a-In–Ga–Zn–O with cation ratio In:Ga:Zn = 3:1:1, O atom (bonded to 3 Ga at 1.85 to 1.99 Å), sample 7, generated by quenching, no defect introduced
functional: LAK on r²SCAN geometries
remark: such values missed their lab check; a learned potential made the glass
quadrupole coupling C_Q of ¹⁷O: 4.73 MHz

additional F atom in a-Ru80P20, single supercell, highest saddle of the minimax percolating path, d(Ru) = 2.00, 2.12 Å, d(P) = 2.16 Å, ZPE-uncorrected
functional: RPBE on rescaled r²SCAN geometries
remark: not checked against measurements; for H in metallic glasses such barriers are mostly above the measured ones; a learned potential made the glass
activation energy of permeation (per atom, from F2 gas): 1.43 eV

Σ3 (111)[1-10] symmetric tilt CSL boundary in CsCl-type RuAl with Al substituted by Sn, segregation site: most open Al, boundary area per solute atom = 0.62 nm²
functional: DFT (r2SCAN)
remark: not checked against measurements
segregation energy from a substitutional site in bulk RuAl (negative if bound): -0.29 eV

interstitial oxygen in amorphous indium gallium zinc oxide (In:Ga:Zn = 2:3:1), at the position where it settles into a peroxide moiety at charge 0, one O bridging In atoms at 2.11 and 2.17 Å, the other bridging In atoms at 2.12 and 2.12 Å
functional: HISS
remark: a learned potential made the glass; not checked against measurements, and a related check on crystals missed; a single hole may be bound too weakly; one site in one model; includes a lasting rearrangement of the glass; a lower form of another sort isn't counted
effective correlation energy U: -0.59 eV